DFT results

## zirconia (No. 12)
HSEsol results
theoretical E_g: 5.61 eV
experiment: ZrO2 (phase not stated): band gap 5.8 eV (gate oxide)

## Al1 Mg2 Zn3 (No. 166), under biaxial strain of +1.6% in the (0001) plane
DFT-r2SCAN results
remark: doubtful: the k-mesh, or the interpolation on it, may be too coarse
lattice constant c: 12.59 Å
d_min(Zn–first shell): 2.595 Å
strain perpendicular to the (0001) plane: -1.436 %